Simulation summary

| Compound | Space group | Functional | Volume per atom [Å^3/atom] |
|---|---|---|---|
| Ba3PtZn3 | C2/m | r2SCAN meta-GGA | 30.6 |